{"compound": "MgAgSb", "space_group": "Pnma", "method": "r²SCAN", "width of the photon-energy range with hyperbolic dispersion [eV]": 0.06, "mean imaginary dielectric constant ε₂ due to interband transitions at wavelengths of 800 to 2500 nm": 4.3}
{"compound": "Zr₃Mn₈Zn", "space_group": "P3m1", "method": "r²SCAN", "Mn–Mn nearest-neighbor distance [Å]": 2.52, "shortest Mn–Zn bond length [Å]": 2.91, "shortest Zr–Mn bond length [Å]": 2.94}
{"compound": "Na₂CaCeF₈", "space_group": "I4̄m2", "method": "r²SCAN", "mean net atomic charge of Na from Bader analysis [e]": 0.91, "mean net atomic charge of Ca from Bader analysis [e]": 1.70, "mean net atomic charge of Ce from Bader analysis [e]": 2.66, "mean net atomic charge of F from Bader analysis [e]": -0.77}
{"compound": "PtAl₄B", "space_group": "I4₁/amd", "method": "r²SCAN", "unscreened plasma energy of the conduction electrons [eV]": 4.76, "minimum unscreened plasma energy over polarizations [eV]": 4.52, "lowest plasmon frequency [eV]": 18.47, "α_s (opaque sample) [%]": 50, "visible light transmittance of a 10 nm film [%]": 32, "width of the photon-energy range with hyperbolic dispersion [eV]": 0.00}
{"compound": "TlSrO2Br", "space_group": "P21/m", "method": "r2SCAN+rVV10", "electron effective mass [m₀]": 0.59}
{"compound": "LiMg₂Ag", "space_group": "Fm3̄m", "method": "r²SCAN", "Drude plasma frequency [eV]": 7.68, "Fermi velocity v_F (rms) [×10⁵ m/s]": 11.4, "resistivity–mean free path product (ρλ) [×10⁻¹⁶ Ω m²]": 9.68}
{"compound": "Mg₃NiRh₂Zn₃", "space_group": "P6̄2m", "method": "r²SCAN", "mean Bader basin volume V_Bader of Mg [Å3]": 5.6, "mean Bader basin volume V_Bader of Ni [Å3]": 16.7, "mean Bader basin volume V_Bader of Rh [Å3]": 25.2, "mean Bader basin volume V_Bader of Zn [Å3]": 16.5}
{"compound": "Y₂IrGa", "space_group": "P2₁/m", "method": "r²SCAN", "ΔH_f [eV per atom]": -0.82}
{"compound": "Cs₂TiCl₂F₄", "space_group": "C2/m", "method": "r2SCAN+rVV10", "F 2p orbital occupancy per atom": 5.6, "DOS-weighted average of E − E_VBM over occupied F 2p states [eV]": -2.67}
{"compound": "Na₂PbPaCl₈", "space_group": "P2/m", "method": "r2SCAN+rVV10", "mean Bader basin volume V_Bader of Na [Å3]": 9.4, "mean Bader basin volume V_Bader of Pb [Å3]": 24.7, "mean Bader basin volume V_Bader of Pa [Å3]": 19.7, "mean Bader basin volume V_Bader of Cl [Å3]": 34.8}
{"compound": "Bi₂Se₂S", "space_group": "R3m", "method": "GW (G0W0 from r2SCAN)", "calculated bandgap energy [eV]": 1.12}
{"compound": "TlCdNpCl₆", "space_group": "P3̄1c", "method": "r2SCAN+rVV10", "shortest Cd–Cl bond length [Å]": 2.64, "shortest Np–Cl bond length [Å]": 2.75, "shortest Tl–Cl bond length [Å]": 3.16}
{"compound": "C8H10Cl2MnN4O2", "space_group": "C2/c", "method": "r2SCAN+rVV10 shifted to the HSE06 gap", "direct-transition absorption onset at α = 1 × 10⁴ cm⁻¹ [eV]": 2.85, "calculated absorption onset energy minus bandgap [eV]": 0.01, "direct-transition absorption onset at α = 10 × 10⁴ cm⁻¹ [eV]": 4.81, "absorption coefficient at 589 nm from direct transitions [per μm]": 0.00, "ideal solar cell efficiency for a 0.5 μm thick absorber with direct absorption only [%]": 5.3}
{"compound": "KPuBr₆", "space_group": "R3̄", "method": "r2SCAN+rVV10", "ΔH_f [eV per atom]": -1.43}
{"compound": "V8Ga", "space_group": "Fmmm", "method": "r²SCAN", "resistivity × MFP, worst axis [×10⁻¹⁶ Ω m²]": 16.1, "degree of transport spin polarisation [%]": -13}
{"compound": "Ti₂Fe₂Co₂InAl", "space_group": "P4̄m2", "method": "r²SCAN", "Al quadrupolar coupling magnitude [MHz]": 0.722, "highest ν_NQR(Al) [MHz]": 0.216}